crystal	symmetry	system	functional	result
Ta2IrAl3	No. 194	-	r2SCAN meta-GGA	density 11.53 g cm⁻³; E_compound − E_competing phases -60 meV atom⁻¹; cohesive energy 6.29 eV per atom; total DOS at the Fermi energy 0.51 per eV per atom
BeAl2SiO6	No. 62	-	DD-RSH-CAM	theoretical DD-RSH-CAM Eg(min. direct) − Eg(fundamental) 0.00 eV
Ca2La2MgC9	No. 224	-	r2SCAN meta-GGA	modulus of rigidity (G) 53 GPa; Young's modulus 135 GPa
rocksaline MgMoN2	-	-	HSEsol	theoretical energy band gap 1.2 eV
TeO2F2	No. 14	-	HSE06 hybrid DFT	theoretical energy band gap 4.2 eV
NiIr3	No. 194	-	r2SCAN meta-GGA	formation energy from the elements 0.1 eV per atom
Hg4Zn3BeSe8	P2221	-	r²SCAN+rVV10	density 6.93 g cm⁻³; E_compound − E_competing phases 24 meV atom⁻¹; cohesive energy 2.63 eV per atom
Sm4RhSn4	No. 62	neutral tin vacancy defect (Vac_Sn), Sn-rich chemical potentials	r2SCAN meta-GGA	formation enthalpy 2.1 eV
Ti2Ru2Rh2Al3(001) surface	No. 139	slab: large	r2SCAN meta-GGA	ΔE_H2O* (r2SCAN) -0.71 eV; ΔE_NH3* (r2SCAN) -1.04 eV; r2SCAN adsorption energy difference (H2O minus NH3) 0.33 eV
TiSi2O6	No. 60	-	HSE06 hybrid DFT	theoretical minimum vertical gap between the valence and conduction bands 5.18 eV
Mo2AlC MAX phase	-	neutral aluminum vacancy defect (Vac_Al), Al-rich chemical potentials	r2SCAN meta-GGA	formation enthalpy 2.1 eV
perovskite PrCoO3	Pnma	-	r2SCAN meta-GGA	formation energy from the elements -2.5 eV per atom
Cs2Sb3As3Te	No. 2	-	r²SCAN+rVV10	mean atomic volume 41 Å³ per atom
BiCu23GaAs7S32	No. 8	-	r²SCANh	theoretical energy band gap 0.7 eV
NbV7F16(110) surface	No. 71	-	r²SCAN+U	γ_surf 0.9 J/m²
KSc8Se6S6	P-3m1	-	r2SCAN meta-GGA	formation energy from the elements -2.0 eV per atom